Calculated properties

Formula & Case & Theory & Remark & Result \\
\hline
dissociation of adsorbed SiBr2N(CH3)2 into adsorbed N(CH3)2 and SiBr2 on Si-terminated ZrSi2(021) (lattice parameters c < a < b) & - & rev-vdW-DF2 & not checked against measurements & reaction energy (each species adsorbed separately) -0.62 eV \\
amorphous MoO3 with 4.1 OH/nm² (model of the native oxide on Mo) & reaction OH* + H2 → H* + H2O, 1.46 nm² supercell & optB88-vdW//r²SCAN+rVV10 & not checked against measurements; one patch of a glass that a learned potential made; other bonds change too & reaction energy (from the separated reactants to the separated products) 1.97 eV; desorption energy of the gaseous product 0.88 eV \\
elementary step *IrI → *Ir + *I on Ir(111) & - & rev-vdW-DF2 & this method puts whole depositions too far uphill & reaction energy (each species adsorbed separately) 0.17 eV \\
the reaction RhO2* → RhO* + O* on Rh(111) & - & rev-vdW-DF2 & this method puts whole depositions too far uphill & reaction energy (each species adsorbed separately) 0.13 eV \\
amorphous Ta2O5 with 4.7 OH/nm² & reaction Ru(EtCp)(dmpd) → Ru(EtCp)* + dmpd* (Ru(EtCp)(dmpd) = (2,4-dimethylpentadienyl)(ethylcyclopentadienyl)ruthenium), 1.27 nm² supercell & ωB97M-V//r²SCAN+rVV10 & not checked against measurements; one patch of a glass that a learned potential made; the slab has a lower form & reaction energy (from the separated reactants to the adsorbed products) 1.15 eV \\
the reaction CCHCCHCHCC* → CHCCHCHCC* + C* on Ru(10-11) & - & r²SCAN+rVV10//rev-vdW-DF2 & not checked against measurements & reaction energy (each species adsorbed separately) -0.74 eV \\
bare a-InGaZnO4 & etch step (*Cl)2(*OH)3InCl → the surface without it + InCl3(g) (InCl3 leaving; once the site has reacted with 3 HCl), 1.16 nm² surface cell & HSE06-D3(BJ)//r²SCAN+rVV10 & not checked against measurements; one patch of a glass that a learned potential made & reaction energy (to the separated products) 2.22 eV \\
H-loss step CH2NC* → CHNC* + H* on the ScSi(010) slab (Sc/Si-terminated, bulk cell edges c < a < b) & - & RPBE//rev-vdW-DF2 & not checked against measurements; the program warned about an electronic state & reaction energy (each species adsorbed separately) 0.24 eV \\
TiN(111), with a full layer of O in the places of the next N, and H on one O in three & reaction O-H* + Ru(EtCp)(NC4H4) → O-Ru(EtCp)* + pyrrole (Ru(EtCp)(NC4H4) = (ethylcyclopentadienyl)(pyrrolyl)ruthenium), 0.93 nm² cell & RPBE//r²SCAN+rVV10 & not checked against measurements & reaction energy (from the separated reactants to the separated products) 0.73 eV \\
pristine Cu(111) & reaction Hhfac → C5HF6O2* + H* (by C-H scission; Hhfac = hexafluoroacetylacetone (enol)), 0.88 nm² supercell & r²SCAN+rVV10 & not checked against measurements & reaction energy (from the separated reactants to the adsorbed products) -0.27 eV \\
pristine Mo(110) & reaction C6H6 → C6H5* + H* (by C-H scission), 1.12 nm² supercell & optB88-vdW//r²SCAN+rVV10 & not checked against measurements & reaction energy (from the separated reactants to the adsorbed products) -2.30 eV \\
Si2H6* dissociation to SiH3SiH2* + H* over Cl-precovered (10.3 nm⁻²), Si-terminated C54-TiSi2(111) & surface cell area 1.36 nm² & r²SCAN+rVV10//rev-vdW-DF2 & not checked against measurements; the surface itself rearranges; the layer rearranges into a lower form than its reference; an adsorbed state may be short-lived; it may split as it lands; the layer rearranges into a higher form than its reference, and a lower one may exist; the layer has a lower arrangement that the search missed; may include a further rebuilding of the surface & reaction energy (each species adsorbed separately) -0.40 eV \\
I atom transfer from adsorbed AlHI2 to the Al-terminated Al3Ta(110) surface, leaving AlHI* & - & optB88-vdW//rev-vdW-DF2 & this method puts whole depositions too far uphill & reaction energy (each species adsorbed separately) 0.49 eV \\
α-cristobalite SiO2(101) surface with a single-silanol density of 4.9 nm⁻² & reaction O-H* + O-BCl2* → (O)2BCl* + HCl (later ligand exchange; following O-H* + BCl3 → O-BCl2* + HCl; the grafted B is bonded to one O of the surface), 1.63 nm² surface cell & r²SCAN+rVV10 & not checked against measurements & reaction energy (to the separated products) 0.52 eV; reaction energy (to the adsorbed products, before desorption) 0.12 eV; desorption energy of the gaseous product 0.40 eV \\
the reaction Mo(HN(CH3)2)(N(CH3)2)N* → Mo(N(CH3)2)N* + HN(CH3)2* on Mo/N-terminated β-Mo2N(001) & - & r²SCAN+rVV10//rev-vdW-DF2 & this method puts whole depositions too far uphill & reaction energy (each species adsorbed separately) -0.09 eV \\
bare Pt(111) & reaction MoCp2H2 → MoH2(C5H5)* + C5H5* (MoCp2H2 = bis(cyclopentadienyl)dihydridomolybdenum), 1.07 nm² cell & optB88-vdW//r²SCAN+rVV10 & not checked against measurements; its electronic state is in doubt; the path was followed in a higher electronic state & reaction energy (from the separated reactants to the adsorbed products) -3.11 eV \\
the reaction Ir(Cp)* + H* → Ir* + CpH* on Al/Ir-terminated IrAl(110) & - & optB88-vdW//rev-vdW-DF2 & this method puts whole depositions too far uphill & reaction energy (each species adsorbed separately) 0.89 eV \\
CH3C(CH3)NCCH3* → CH3C(CH2)NCCH3* + H* on the Al-terminated θ-CuAl2(001) surface & - & RPBE//rev-vdW-DF2 & not checked against measurements & reaction energy (each species adsorbed separately) 0.29 eV \\
clean Si0.75Ge0.25(001)-2×1, strained to the lattice of Si (−1.0%) & reaction Ge (adatom) + Si (top layer) → Ge (top layer) + Si (adatom) (an adatom's exchange into the top layer), 2.36 nm² cell & r²SCAN+rVV10 & not checked against measurements; one random arrangement of the alloy & reaction energy 0.27 eV \\
reaction chd* → cyclo[CH2CHCHCHCHCH]* + H* on Si-terminated tetragonal MoSi2(112) & chd: 1,3-cyclohexadiene & RPBE//rev-vdW-DF2 & not checked against measurements & reaction energy (each species adsorbed separately) 0.16 eV \\
a-Si3N4 slab terminated by NH2 (4.3 nm⁻²) and NH (4.3 nm⁻²) & reaction GeH4 → GeH3* + H* (with the H going to the surface's N, opening one of the surface's Si-N bonds), 1.16 nm² supercell & rev-vdW-DF2//r²SCAN+rVV10 & not checked against measurements; its edge-sharing tetrahedra may be unusually reactive; one patch of a glass that a learned potential made; the slab has a lower form & reaction energy (from the separated reactants to the adsorbed products) -0.01 eV \\
Al(Me-amd)I2* → AlI2* + Me-amd* on Al/Ni-terminated NiAl(110) & Me-amd: N,N'-dimethylacetamidinate & RPBE//rev-vdW-DF2 & this method puts whole depositions too far uphill & reaction energy (each species adsorbed separately) -0.06 eV \\
dissociation of adsorbed AlClI3 into adsorbed AlI3 and Cl on the Al/Co-terminated CoAl(110) surface & - & optB88-vdW//rev-vdW-DF2 & this method puts whole depositions too far uphill; an adsorbate has partly split & reaction energy (each species adsorbed separately) -0.90 eV \\
pristine W(110) & reaction Ta(NtBu)(NMe2)3 → C10H26N4Ta* + H* (by C-H scission; Ta(NtBu)(NMe2)3 = (tert-butylimido)tris(dimethylamido)tantalum), 1.13 nm² supercell & optB88-vdW//r²SCAN+rVV10 & not checked against measurements & reaction energy (from the separated reactants to the adsorbed products, with the surface annealed) -4.92 eV \\
Cl atom transfer from adsorbed SiBr2Cl2 to the Si-terminated TaSi2(10-12) surface, leaving SiBr2Cl* & - & optB88-vdW//rev-vdW-DF2 & not checked against measurements & reaction energy (each species adsorbed separately) -1.08 eV \\
Si(001)-(2×1), otherwise clean, 1 subsurface Sb atom under the site & reaction Cl* + H* → HCl(g) (recombinative desorption) at the two atoms of one dimer (Si-Cl and Si-H), 2.36 nm² surface cell & r²SCAN+rVV10 & not checked against measurements & reaction energy (to the separated products) 2.96 eV \\
dissociation step *CH3CH(CH3)NC(CH3)(O)NC(CH3)CH3 → *CH3CH(CH3)NC(CH3)O + *CH3C(CH3)N on the (0001) facet of Co & - & optB88-vdW//rev-vdW-DF2 & not checked against measurements & reaction energy (each species adsorbed separately) -1.82 eV \\
amorphous Zr2Al2O7 & reaction Al-O + H2O → Al-OH + H-O of one molecule with one Al-O bond, at one 1.81 Å bond picked as typical, with the attacked Al bonded to 5 O, and the leaving O to 1 Al and 2 Zr at angles of 112° and 133° to the bond & PBE0-D3(BJ) on r²SCAN+rVV10 geometries & the same calculation in r2SCAN+rVV10 missed its lab check on reaction energies; a learned potential made the glass; other bonds change too; the search is unsure in glasses with a metal; the attacked bond doesn't fully break & reaction energy (from the free gas and the empty glass, negative if favourable) 0.69 eV \\
the reaction CH* → C* + H* on Si-terminated NbSi2(10-12) & - & r²SCAN+rVV10//rev-vdW-DF2 & not checked against measurements & reaction energy (each species adsorbed separately) 0.68 eV \\
surface reaction SiBr3Cl(a) → SiBr2Cl(a) + Br(a) on the Si termination of TiSi(210) (unit cell axes b < c < a) & - & RPBE//rev-vdW-DF2 & not checked against measurements & reaction energy (each species adsorbed separately) -1.50 eV \\
P-doped amorphous SiO2 (PSG) with eight Si atoms for every P atom (simulation cell Si32P4O74) & reaction Si-O + NH3 → Si-NH2 + H-O of one molecule with one Si-O bond, site-averaged over 3 representative bonds & r²SCAN+rVV10 & this method missed its lab check on reaction energies; the glass is a bond-switching model; at some sites the attacked bond doesn't fully break & reaction energy (from the free gas and the empty glass, negative if favourable) 0.80 eV \\
loss of a C atom from COH* to the Ni(111) surface, leaving OH* + C* & - & RPBE//rev-vdW-DF2 & not checked against measurements & reaction energy (each species adsorbed separately) 0.69 eV \\